First-principles data

According to GFN1-xTB (tight binding), WTi2S2Se4 [P3m1, #156] (remark: doubtful: it relaxed to a cell whose proportions differ from the given one's by over 8%) has a volume of 18.3 Å³/atom.